DFT results

At the harmonic transition-state theory on RPBE//rev-vdW-DF2 level, the reaction CH3C* → CH3* + C* on Sc/Si-terminated ScSi(010) (axes c < a < b) shows a log10 of the forward rate constant in s⁻¹ (200 °C) of -1.2, a log10 of the forward rate constant in s⁻¹ (300 °C) of 1.4 and a log10 of the forward rate constant in s⁻¹ (400 °C) of 3.2.

According to r2SCAN, substitutional F at the O site in low-density amorphous InGaZnO4 (ρ = 5.53 g/cm³) (EF at the conduction band edge, referenced to half the total energies of F2 and O2) (remark: a learned potential made the glass; not checked against measurements; some of its traps are shallow in r2SCAN, and may ionise in a larger cell) has a standard deviation over sites of the formation energy (charge -1) of 0.50 eV.

According to RPBE + a wind-force scattering model, the jump of one matrix yttrium atom into an adjacent vacant yttrium site in orthorhombic yttrium monosilicide (YSi) (Cmcm) (hop length 3.54 Å, hop vector (0, 0.28, -0.5) in units of the lattice vectors a, b, c) (remark: the same calculation in r2SCAN missed its lab check; its sign is often wrong in transition metals) has an electron-wind coefficient K, the wind's effective charge times the resistivity (negative if pushed along the electron flow) (current along the jump) of -109 μΩ cm.

At the PBEsol on HSE06 geometries level, the mean line of the regular Al atoms inside the amorphous Al2O3 in a stack of Al2O3/As-terminated In0.5Ga0.5As(001) (remark: one small model of the interface; the alloy is an ordered stand-in; the frozen core made Al's shifts 12% off in test molecules) shows a standard deviation over atoms of the initial-state Al 2p shift of 0.36 eV.

According to ωB97X-D3(BJ), gaseous HfMeF⁻ (doublet, anion of: fluoro(methyl)hafnium) has a zero-point energy of 0.917 eV, a lowest harmonic wavenumber of 79 cm-1 and a highest harmonic wavenumber of 3096 cm-1.

According to RPBE, fcc Cu(111) leads across roughly 10 Å of liquid-quenched TaN (lowest-energy of 3 small samples, listed bottom to top, close-packed rows parallel, both leads aligned) (remark: the same calculation in r2SCAN missed its lab check; a learned potential made the glass) has a rigid work of separation (at the weakest rigid cut) of 2.06 J/m², a relaxed work of separation (at the weakest rigid cut) of 1.49 J/m², a rigid work of separation (between the lower Cu and the TaN) of 3.04 J/m² and a rigid work of separation (between the TaN and the upper Cu) of 2.06 J/m².

At the DLPNO-CCSD(T)/CBS//B3LYP-D4 plus ωB97M-V/SMD solvation level, the Si–F bond-breaking reaction of Si(SiH3)3–F, a cluster model for Si following halogen-based etching, with OH⁻(aq) (2 additional explicit water molecules, 1 M etchant, associative mechanism) (remark: this method missed its lab check; rough, as its top isn't a saddle) shows a Gibbs energy barrier at 25 °C (largest rise from the reactants or any minimum reached first) of 36.7 kJ/mol and a log10 of the Eyring rate per bond in s⁻¹ (25 °C, 1 mol/L of etchant) of 6.4.

At the transition-state theory on RPBE with r²SCAN+rVV10's prefactor level, an isolated Al adatom at an Si-alloyed B-type step edge on Al(111) (Si in alternate edge sites) (remark: the same calculation in r2SCAN+rVV10 missed its lab check on barriers; a lower route may have been missed; the added element's arrangement is assumed) shows a rate per path of hopping along the step's foot (25 °C) of 6.3e+06 s⁻¹, a rate per path of hopping along the step's foot (100 °C) of 9.1e+07 s⁻¹, a rate per path of hopping along the step's foot (250 °C) of 1.9e+09 s⁻¹ and a rate per path of hopping along the step's foot (400 °C) of 1e+10 s⁻¹.

At the r²SCAN+rVV10 level, the etch step (*Si)SiF3 + HCl(g) → *SiH + SiClF3(g) (HCl breaking the last Si-Si back bond; once the site has reacted with 2 HF) on Si(111), with one H on each top Si atom (1.15 nm² cell) (remark: not checked against measurements; other bonds change too) shows a reaction energy (from the separated reactants to the adsorbed products, before desorption) of -0.62 eV.

At the ωB97M-V//r²SCAN+rVV10 level, the reaction O-H* + MoCp2H2 → O-MoH(C5H5)2* + H2 (MoCp2H2 = bis(cyclopentadienyl)dihydridomolybdenum) at a full inhibitor layer of bis(dimethylamino)dimethylsilane (bound by SiMe2(NMe2)2 + H* → SiC4H12N* + C2H7N; 2.1 per nm²) on amorphous SiO2 with 4.1 OH per 100 Å² of surface (1.45 nm² surface unit cell) (remark: not checked against measurements; one patch of a glass that a learned potential made; the slab has a lower form) shows a reaction energy (from the separated reactants to the adsorbed products) of 0.13 eV.

According to HSE06, W_ad on free-standing ML 2H-MoTe2 (remark: the same atoms are lower as another defect; such sites, shapes and spins missed their lab check) has a height of the W atom above the sheet's outer atomic plane (charge 0) of 1.70 Å, a Bader charge of the W atom (charge 0) of 0.28 e, a distance from the W atom to its nearest neighbour, Te (charge -1) of 2.70 Å, a height of the W atom above the sheet's outer atomic plane (charge -1) of 1.61 Å and a Bader charge of the W atom (charge -1) of 0.25 e.

According to optB88-vdW//rev-vdW-DF2, HCHO adsorbed on Si-terminated CoSi2(111) (remark: the same calculation in rev-vdW-DF2 missed its lab check on binding energies) has a harmonic free energy of adsorption at 10 Pa (200 °C) of 0.11 eV, a harmonic free energy of adsorption at 10 Pa (300 °C) of 0.37 eV and a harmonic free energy of adsorption at 10 Pa (400 °C) of 0.63 eV.